{"formula": "the reaction HfCp2Cl2(g) + SiH3N(CH3)2(g) → HfSi(s) + 2 CpH(g) + CH3NCH2(g) + 2 HCl(g)", "xc": "RPBE//rev-vdW-DF2", "remark": "this method missed its lab check, putting depositions too far uphill", "reaction energy from total electronic energies [eV]": 4.15, "Gibbs free energy change at 200 °C for gaseous reactants and products each at 1 bar [eV]": 1.90, "Gibbs free energy change at 300 °C for gaseous reactants and products each at 1 bar [eV]": 1.47, "Gibbs free energy change at 400 °C for gaseous reactants and products each at 1 bar [eV]": 1.04}
{"formula": "reaction Cu(hfac)(cod)(g) + 1/2 HCOOH(g) → Cu(s) + Hhfac(g) + cod(g) + 1/2 CO2(g)", "case": "Hhfac: hexafluoroacetylacetone (enol), cod: 1,5-cyclooctadiene, hfac: hexafluoroacetylacetonate", "xc": "RPBE//rev-vdW-DF2", "remark": "this method missed its lab check, putting depositions too far uphill", "reaction energy from total electronic energies [eV]": -0.33, "Gibbs free energy change at 200 °C for gaseous reactants and products each at 1 bar [eV]": -1.16, "Gibbs free energy change at 300 °C for gaseous reactants and products each at 1 bar [eV]": -1.32, "Gibbs free energy change at 400 °C for gaseous reactants and products each at 1 bar [eV]": -1.48}
{"formula": "the reaction 5 Ti(N(CH3)2)4(g) + 3 SiH4(g) → Ti5Si3(s) + 20 CH3NCH2(g) + 16 H2(g)", "xc": "RPBE//rev-vdW-DF2", "remark": "this method missed its lab check, putting depositions too far uphill", "reaction energy from total electronic energies [eV]": 21.69, "Gibbs free energy change at 200 °C for gaseous reactants and products each at 1 bar [eV]": -0.14, "Gibbs free energy change at 300 °C for gaseous reactants and products each at 1 bar [eV]": -3.95, "Gibbs free energy change at 400 °C for gaseous reactants and products each at 1 bar [eV]": -7.81}
{"formula": "NiCl₂(g) + 2/3 NH₃(g) → Ni(s) + 1/3 N₂(g) + 2 HCl(g)", "xc": "optB88-vdW//rev-vdW-DF2", "remark": "this method missed its lab check, putting depositions too far uphill", "reaction energy from total electronic energies [eV]": -0.75, "Gibbs free energy change at 200 °C for gaseous reactants and products each at 1 bar [eV]": -1.18, "Gibbs free energy change at 300 °C for gaseous reactants and products each at 1 bar [eV]": -1.23, "Gibbs free energy change at 400 °C for gaseous reactants and products each at 1 bar [eV]": -1.29}
{"formula": "overall reaction WCl₆(g) + 3 HCOOH(g) → W(s) + 3 CO₂(g) + 6 HCl(g)", "xc": "optB88-vdW//rev-vdW-DF2", "remark": "this method missed its lab check, putting depositions too far uphill", "reaction energy from total electronic energies [eV]": 1.58, "Gibbs free energy change at 200 °C for gaseous reactants and products each at 1 bar [eV]": -2.13, "Gibbs free energy change at 300 °C for gaseous reactants and products each at 1 bar [eV]": -2.79, "Gibbs free energy change at 400 °C for gaseous reactants and products each at 1 bar [eV]": -3.44}
{"formula": "reaction 2 Co(acac)2(g) + 7 SiCl4(g) → Co2Si(s) + 6 SiCl2(g) + 6 C2H2(g) + 8 CO(g) + 16 HCl(g)", "case": "acac: acetylacetonate", "xc": "rev-vdW-DF2", "remark": "this method missed its lab check, putting depositions too far uphill", "reaction energy from total electronic energies [eV]": 45.63, "Gibbs free energy change at 200 °C for gaseous reactants and products each at 1 bar [eV]": 22.23, "Gibbs free energy change at 300 °C for gaseous reactants and products each at 1 bar [eV]": 17.98, "Gibbs free energy change at 400 °C for gaseous reactants and products each at 1 bar [eV]": 13.74}
{"formula": "the reaction 2 [RuF5]2(g) + 16 SiH3Cl(g) → Ru4Si3(s) + 5 SiF4(g) + 8 SiCl2(g) + 24 H2(g)", "xc": "rev-vdW-DF2", "remark": "this method missed its lab check, putting depositions too far uphill", "reaction energy from total electronic energies [eV]": -33.28}
{"formula": "reaction 31/5 Ti5Si3(s) + Si3H8(g) → 27/5 Ti5Si4(s) + 4 TiH2(s)", "xc": "RPBE//rev-vdW-DF2", "remark": "not checked against measurements", "reaction energy from total electronic energies [eV]": -4.92, "Gibbs free energy change at 200 °C for gaseous reactants and products each at 1 bar [eV]": -3.16, "Gibbs free energy change at 300 °C for gaseous reactants and products each at 1 bar [eV]": -2.82, "Gibbs free energy change at 400 °C for gaseous reactants and products each at 1 bar [eV]": -2.47}